| formula | case | method | remark | result |
|---|---|---|---|---|
| alpha-BeO | Zn in an interstitial position, ground-state configuration along the migration path | hybrid DFT (HSE06) | a rival form or path lies close; not checked against measurements | relaxation volume (charge 0) 21.1 Å³ |
| vapor-phase ligand metathesis of AlF₃ with GeH₄ giving AlHF₂ and GeH₃F | - | ωB97M-V//ωB97X-D3(BJ) | not checked against measurements | reaction enthalpy at 298 K 108.7 kJ/mol; Gibbs energy of reaction at 100 °C and 1 bar 100.5 kJ/mol; Gibbs energy of reaction at 200 °C and 1 bar 98.3 kJ/mol; Gibbs energy of reaction at 300 °C and 1 bar 96.1 kJ/mol; Gibbs energy of reaction at 400 °C and 1 bar 93.8 kJ/mol |